Calculated properties

a-GaZnO (Ga:Zn = 5:1), Ga atom (bonded to 5 O; 3.42 Å from the defect) at an O vacancy (charge +2; the missing O was bonded to 3 Ga; nearest metals Ga at 1.5 Å, Ga at 2.0 Å, Ga at 2.8 Å, Ga at 3.0 Å and Ga at 3.4 Å) | HSE06 on r²SCAN geometries (remark: such values missed their lab check; a learned potential made the glass) | quadrupole coupling C_Q of ⁷¹Ga 9.1 MHz
a-InGaO (In:Ga = 1:5), Ga atom (bonded to 5 O at 1.85 to 1.99 Å), defect-free, melt-quenched sample 6 | HSE06 on r²SCAN geometries (remark: such values missed their lab check; a learned potential made the glass) | quadrupole coupling C_Q of ⁷¹Ga 9.5 MHz